Computed values

Formula & Space group & lab value & Method & Remark & Formation energy [eV/atom] \\
\hline
Ga2AlNAs2 & I-4m2 & - & DFT-r2SCAN & - & -0.3 \\
ZrTi2 & I4/mmm & - & PET-OMat-S (machine-learned potential) & - & 0.1 \\
HfSnO4 (hafnium tin oxide) & Cmmm & - & DFT-PBEsol & doubtful: it includes the strain energy of another functional's geometry & -2.7 \\
beta-quartz GeO2 & - & GeO2 (phase not stated): formation enthalpy = -580 kJ/mol (298 K) & DFT-PBEsol & - & -1.6 \\